Simulation summary

Compound & Method & Remark & log10 rate constant (cm3 molecule-1 s-1, 100 °C, high-P limit) & log10 rate constant (cm3 molecule-1 s-1, 200 °C, high-P limit) & log10 rate constant (cm3 molecule-1 s-1, 300 °C, high-P limit) & log10 rate constant (cm3 molecule-1 s-1, 400 °C, high-P limit) \\
\hline
gas-phase ligand exchange Ti(N(CH3)2)4 + BH3 → TiH(N(CH3)2)3 + BH2N(CH3)2 & transition-state theory with Eckart tunneling on r2SCAN-D4//ωB97X-D3(BJ) & not checked against measurements; in ωB97M-V at 300 °C it's limited by collisions, so only an upper bound; overstated, as the saddle lies below the reactants & -9.2 & -9.2 & -9.1 & -9.1 \\
gas-phase abstraction from NbF$_5$ by SiH$_3$ to form NbF$_4$ and SiH$_3$F & transition-state theory with Eckart tunneling on r2SCAN-D4//ωB97X-D3(BJ) & not checked against measurements; overstated, as the saddle lies below the reactants & -13.3 & -13.3 & -13.2 & -13.2 \\
gas-phase conversion of AlH(CH$_3$)$_2$ to AlH(SiH$_3$)(CH$_3$) via silylation by Si$_2$H$_6$ with release of SiH$_3$CH$_3$ & transition-state theory with Eckart tunneling on ωB97M-V//ωB97X-D3(BJ) & not checked against measurements & -34.2 & -30.1 & -27.5 & -25.5 \\
gas-phase abstraction from MoO$_2$F$_2$ by CH$_3$ to form MoO$_2$F and CH$_3$F & transition-state theory with Eckart tunneling on PW6B95-D3(BJ)//ωB97X-D3(BJ) & not checked against measurements & -24.8 & -22.2 & -20.6 & -19.4 \\